DFT results

Calculations on Li2TaNbO6 in R3 with PBEsol yield a V/N of 11 Å3/atom.